Within r2SCAN, TiTc2O6 [P21/c] is found to have a formation energy of -2.22 eV per atom.